Calculations on TiFe3Ni12 in P4/mmm with r²SCAN yield a Ti 3d electron count per atom (filled states) of 3.0, an occupied Ti 3d band centre relative to E_F of -2.90 eV, a Fe 3d electron count per atom (filled states) of 6.5, an occupied Fe 3d band centre relative to E_F of -3.86 eV, a Ni 3d electron count per atom (filled states) of 8.8 and an occupied Ni 3d band centre relative to E_F of -2.42 eV. With r²SCAN+rVV10, we obtain for C12H8Cl2FeN4 in P21/c a Fe 3d electron count per atom (filled states) of 6.2, an occupied Fe 3d band center relative to the valence band maximum of -3.34 eV, a C 2p electron count per atom (filled states) of 2.4, an occupied C 2p band center relative to the valence band maximum of -6.45 eV, a N 2p electron count per atom (filled states) of 3.4 and an occupied N 2p band center relative to the valence band maximum of -5.32 eV. Calculations on BaIr2Sn2 in I4/mmm with r²SCAN yield a Ba 5p electron count per atom (filled states) of 6.0, an occupied Ba 5p band centre relative to E_F of -13.78 eV, an Ir 5d electron count per atom (filled states) of 8.2, an occupied Ir 5d band centre relative to E_F of -2.67 eV, a Sn 5s electron count per atom (filled states) of 1.5 and an occupied Sn 5s band centre relative to E_F of -7.94 eV. With r²SCAN+rVV10, we obtain for K3ScBr6 in P21/c a K 3p electron count per atom (filled states) of 6.0, an occupied K 3p band center relative to the valence band maximum of -11.69 eV, a Sc 3d electron count per atom (filled states) of 1.5, a Br 4p electron count per atom (filled states) of 5.6 and an occupied Br 4p band center relative to the valence band maximum of -1.00 eV. Calculations on La3MoO6 in R-3 with r²SCAN+U yield a La 5d electron count per atom (filled states) of 1.2, an occupied La 5d band center relative to the valence band maximum of -3.44 eV, a La 4f electron count per atom (filled states) of 0.2, an occupied La 4f band center relative to the valence band maximum of -2.59 eV, a Mo 4d electron count per atom (filled states) of 4.0 and an occupied Mo 4d band center relative to the valence band maximum of -2.53 eV. With r²SCAN, we obtain for Y2Ir2Sn in Immm an Y 4d electron count per atom (filled states) of 2.0, an occupied Y 4d band centre relative to E_F of -2.68 eV, an Ir 5d electron count per atom (filled states) of 8.1, an occupied Ir 5d band centre relative to E_F of -2.74 eV, a Sn 5s electron count per atom (filled states) of 1.3 and an occupied Sn 5s band centre relative to E_F of -8.30 eV. With r²SCAN, we obtain for Sr2Pd2In3 in C2/m a Pd 4d electron count per atom (filled states) of 9.4, an occupied Pd 4d band centre relative to E_F of -3.06 eV, an In 5s electron count per atom (filled states) of 1.3, an occupied In 5s band centre relative to E_F of -5.59 eV, an In 5p electron count per atom (filled states) of 2.4 and an occupied In 5p band centre relative to E_F of -2.42 eV. With r²SCAN, we obtain for PdGaCrO6 in P42nm a Cr 3d electron count per atom (filled states) of 3.9, an occupied Cr 3d band center relative to the valence band maximum of -3.52 eV, an O 2p electron count per atom (filled states) of 4.8 and an occupied O 2p band center relative to the valence band maximum of -3.29 eV. With r²SCAN, we obtain for BaAg2Ga6 in Immm a Ga 4p electron count per atom (filled states) of 2.3 and an occupied Ga 4p band centre relative to E_F of -3.17 eV. Calculations on CaY2Sc in R3m with r²SCAN yield an Y 4d electron count per atom (filled states) of 2.2, an occupied Y 4d band centre relative to E_F of -0.95 eV, a Sc 3d electron count per atom (filled states) of 1.7 and an occupied Sc 3d band centre relative to E_F of -0.82 eV. With r²SCAN, we obtain for Ba2LaIn3 in Cmmm a Ba 5p electron count per atom (filled states) of 5.9, an occupied Ba 5p band centre relative to E_F of -14.14 eV, a La 5d electron count per atom (filled states) of 2.2, an occupied La 5d band centre relative to E_F of -1.90 eV, a La 4f electron count per atom (filled states) of 0.1 and an occupied La 4f band centre relative to E_F of -0.93 eV. With r²SCAN, we obtain for AcOCl (actinium oxychloride) in P4/nmm a Cl 3p electron count per atom (filled states) of 5.4 and an occupied Cl 3p band center relative to the valence band maximum of -2.03 eV. Calculations on C7H11MnN2O4P in P21 with r²SCAN+rVV10 yield a C 2p electron count per atom (filled states) of 2.7, an occupied C 2p band center relative to the valence band maximum of -6.56 eV, a P 3p electron count per atom (filled states) of 1.2, an occupied P 3p band center relative to the valence band maximum of -6.64 eV, an O 2p electron count per atom (filled states) of 5.1 and an occupied O 2p band center relative to the valence band maximum of -4.78 eV. With r²SCAN+rVV10, we obtain for Pt2Bi5 in C2/c a Pt 5d electron count per atom (filled states) of 9.0, an occupied Pt 5d band centre relative to E_F of -3.53 eV, a Bi 6s electron count per atom (filled states) of 1.9, an occupied Bi 6s band centre relative to E_F of -10.92 eV, a Bi 6p electron count per atom (filled states) of 3.1 and an occupied Bi 6p band centre relative to E_F of -2.95 eV. With r²SCAN, we obtain for Pt8GaAl2 in Immm a Pt 5d electron count per atom (filled states) of 9.0, an occupied Pt 5d band centre relative to E_F of -3.35 eV, a Ga 4s electron count per atom (filled states) of 1.2, an occupied Ga 4s band centre relative to E_F of -7.73 eV, a Ga 4p electron count per atom (filled states) of 2.2 and an occupied Ga 4p band centre relative to E_F of -4.94 eV. Calculations on SrMnCoAs2 in I-4m2 with r²SCAN yield an As 4p electron count per atom (filled states) of 4.4 and an occupied As 4p band centre relative to E_F of -3.25 eV.